Calculated properties

transition-state theory on HSE06-D3(BJ)//r2SCAN+rVV10 gives tetrakis(dimethylamido)zirconium adsorbed on a full inhibitor layer of acetic acid (bound by AcOH + OH* → C2H3O2* + H2O; 3.4 per nm²) on a-SiO₂ (4.1 OH/nm²) (1.45 nm² supercell) (remark: not checked against measurements; one patch of a glass that a learned potential made; the slab has a lower form; with estimated vibrations) a log10 of the rate constant of molecular desorption in s⁻¹ (150 °C) of 11.6.
transition-state theory on r2SCAN+rVV10 predicts that bis(2,4-dimethylpentadienyl)ruthenium adsorbed on a full inhibitor layer of acetylacetone (enol) (bound by Hacac + NH2* → C5H7O2* + NH3; 3.4 per nm²) on amorphous Si₃N₄ surface with 4.3 NH₂ nm⁻² and 4.3 NH nm⁻² (1.16 nm² supercell) (remark: not checked against measurements; one patch of a glass that a learned potential made; the slab has a lower form; with estimated vibrations) has a log10 of the rate constant of molecular desorption in s⁻¹ (150 °C) of 12.1.
transition-state theory on r2SCAN+rVV10 predicts that HfCl4 adsorbed on a full inhibitor layer of trichloro(propyl)silane (bound by Si(nPr)Cl3 → SiC3H7Cl2* + Cl*; 2.0 per nm²) on bare Cu(111) slab (1.48 nm² supercell) (remark: not checked against measurements; the adsorbed precursor has a lower state, perhaps behind a barrier; with estimated vibrations) has a log10 of the rate constant of molecular desorption in s⁻¹ (150 °C) of 12.4.
transition-state theory on optB88-vdW//r2SCAN+rVV10 predicts that MoCl5 adsorbed on a full inhibitor layer of hexafluoroacetylacetone (enol) (bound by Hhfac + OH* → C5HO2F6* + H2O; 2.7 per nm²) on amorphous Al2O3 with 7.2 OH per nm² (1.11 nm² cell) (remark: not checked against measurements; one patch of a glass that a learned potential made; the slab has a lower form; with estimated vibrations) has a log10 of the rate constant of molecular desorption in s⁻¹ (250 °C) of 11.7 and a log10 of the rate constant of molecular desorption in s⁻¹ (400 °C) of 12.8.